Calculations on Pb₇MgSn₈Te₁₆ in Cm, #8 with HSEsol yield a volume of 32 Å³ per atom.